First-principles data

We ran DFT-r2SCAN on Si diffusion along the Σ5 (310)[001] symmetric tilt grain boundary in fcc Rh (remark: this method missed its lab check) and found that its segregation energy referenced to the solute's lowest-energy site in bulk Rh (negative values favor segregation) is -0.67 eV.